DFT results

Cs₂GeBr₅F (#107) by r2SCAN+rVV10 => ΔE(VB1–VB2) 0.16 eV
C21H28Cl6O3 (P1) by r2SCAN+rVV10 => ΔE(VB1–VB2) 0.71 eV
C₁₂H₁₅NO (#4) by r2SCAN+rVV10 => ΔE(VB1–VB2) 0.00 eV
Sr₂PbV₂O₈ (#160) by r2SCAN => ΔE(VB1–VB2) 0.15 eV